Simulation summary

Calculations on a Be_C center in 4H-silicon carbide (at the k site of the C sublattice, magnetization 0 μB (charge state +2) and 1 μB (charge state +1), metastable geometry in charge state +1) with DFT-HSE06 (remark: it has rearranged away from the named sites; one charge is never the lowest (negative U); such energies were too low in their lab check) yield a vertical luminescence energy for conduction-band electron capture, initial defect charge +2 of 1.20 eV, a vertical photoionisation energy for electron release from charge state +1 of 2.20 eV, a vertical emission energy for radiative hole capture at charge state +1 of 0.94 eV and a vertical valence-band-to-defect transition energy, initial charge +2 of 1.94 eV.
Calculations on the reaction InCl(PH3)(g) → InCl(g) + PH3(g) with r²SCAN-D4//ωB97X-D3(BJ) (remark: not checked against measurements) yield a bond dissociation energy at 0 K of 0.20 eV.